compound; space group; method; modulus of rigidity (G) [GPa]; elastic modulus [GPa]; experiment
B3 MgTe; -; r²SCAN+rVV10; 13; 35; -
HgGe₂O₅; P1̄, No. 2; DFT-r2SCAN; 59; 155; -
NbNi₂Ir; Pmmn, No. 59; DFT-r2SCAN; 101; 269; -
GdCu6O8I; Fm-3m; r²SCAN+U; 55; 147; -
Ba(SCN)₂; C2/c, No. 15; DFT-r2SCAN; 10; 25; -
Mg₇PdMo₁₆O₃₂; I4̄2m, No. 121; r²SCAN+U; 40; 112; -
Ga₄Sb₃As; I4̄2m, No. 121; DFT-r2SCAN; 37; 92; -
Fe₂Co₅; C2/m, No. 12; DFT-r2SCAN; 113; 285; -
AgInTe₂; P4̄m2, No. 115; r²SCAN+rVV10; 13; 37; -
Ag₂MoBr₆; P3̄1c, No. 163; r²SCAN+rVV10; 9; 25; -
skutterudite CoAs3; Im-3; DFT-r2SCAN; 97; 231; -
cubic perovskite BaMoO₃; Pm3̄m, No. 221; r²SCAN+rVV10; 99; 253; shear modulus 94 GPa (cubic perovskite)
MgZr₃N; Pm3̄m, No. 221; DFT-r2SCAN; 70; 178; -
CaMg₂Sc₂O₆; Cmcm, No. 63; DFT-r2SCAN; 95; 238; -
manganochromite (MnCr₂O₄); -; r²SCAN+rVV10; 64; 172; -
Zr₇Pd₁₆InGa₈; Fm3̄m, No. 225; DFT-PBEsol; 12; 36; -
Hf₄NiGe₄; C2/m, No. 12; DFT-r2SCAN; 86; 216; -
Mn2Rh; I4/mmm; r²SCAN+rVV10; 76; 194; -
Hf₁₁N₁₂; P1̄, No. 2; r²SCAN+rVV10; 179; 440; -
La₅IrPb₂; Pbam, No. 55; r²SCAN+rVV10; 23; 60; -
Na3SrTa4O12; Amm2; DFT-r2SCAN; 100; 245; -
Y4CN; Imma; r²SCAN+rVV10; 47; 118; -
K₂Nb₃F₉; P1̄, No. 2; DFT-r2SCAN; 6; 16; -
Pd₇TlGe₂; I4/mmm, No. 139; DFT-r2SCAN; 45; 123; -
Hf₃ZrC₂; R3̄m, No. 166; DFT-r2SCAN; 79; 201; -
PbMnTeO₆; P312, No. 149; r²SCAN+U; 51; 133; -
NdFe₄B₄; P4₂/n, No. 86; DFT-r2SCAN; 112; 272; -
Na4US5; I4/m; DFT-r2SCAN; 21; 51; -
Co₈N; Fm3̄m, No. 225; DFT-r2SCAN; 100; 261; -
Ni₅GeO₄(BO₃)₂; Pmc2₁, No. 26; r²SCAN+U; 79; 206; -
Sc₂Mg₅In; Amm2, No. 38; DFT-r2SCAN; 27; 69; -
Pb₇MnSn₈Te₁₆; Cm, No. 8; DFT-r2SCAN; 19; 47; -